Task: estimate the r2SCAN-L result for the (101) surface of Mg4AgGa5 [P4/mmm] (8.9 Å film).
Answer: WF 3.88 eV

Task: estimate the r2SCAN result for the (001) surface of LaZrCu [Cmcm] (7.4 Å film).
Answer: WF 3.46 eV

Task: estimate the HSE06 result for the Hf3NiGe2 (100) surface [Pnma, no. 62] (15.9 Å thick film).
Answer: WF 4.24 eV

As measured, Fe2O3 (R-3c) has a work function of 5.4 eV (average for clean surface).
Task: estimate the LDA result for the Rh2O3(II)-type Fe2O3 (100) surface (3.4 Å thick film).
Answer: WF 5.68 eV